{"formula": "wurtzite AlN alloyed with Sb at 33.3% of the cation sites", "case": "single-domain, fully relaxed Al32Sb16N48 supercell, one special quasi-random structure", "xc": "HSE", "remark": "not checked against measurements; functionals disagree widely", "e33 piezoelectric coefficient [C m⁻²]": 0.64}
{"formula": "wurtzite GaN with B on 4.17% of the cation sites", "case": "(0001) film at +1% biaxial strain, one quasi-random Ga46B2N48 cell, single domain", "xc": "r²SCAN", "remark": "not checked against measurements", "e33 piezoelectric coefficient [C m⁻²]": 0.80, "e31 piezoelectric coefficient [C m⁻²]": -0.29, "e15 piezoelectric coefficient [C m⁻²]": -0.19, "e31,eff of a substrate-clamped thin film [C m⁻²]": -0.48}
{"formula": "lithium- and scandium-codoped wurtzite ZnO, with 8.33% and 8.33% of cation sites occupied, respectively", "case": "single-domain, fully relaxed Zn40Li4Sc4O48 supercell, one special quasi-random structure", "xc": "LDA", "remark": "not checked against measurements", "e33 piezoelectric coefficient [C m⁻²]": 1.30, "e31 piezoelectric coefficient [C m⁻²]": -0.73, "e15 piezoelectric coefficient [C m⁻²]": -0.47, "e31,eff of a substrate-clamped thin film [C m⁻²]": -1.54}
{"formula": "wurtzite GaN alloyed with La at 33.3% of the cation sites", "case": "single-domain, fully relaxed Ga32La16N48 supercell, one special quasi-random structure", "xc": "GGA-PBEsol", "remark": "not checked against measurements", "e33 piezoelectric coefficient [C m⁻²]": 1.14, "e31 piezoelectric coefficient [C m⁻²]": -1.12, "e15 piezoelectric coefficient [C m⁻²]": -0.76, "e31,eff of a substrate-clamped thin film [C m⁻²]": -1.69}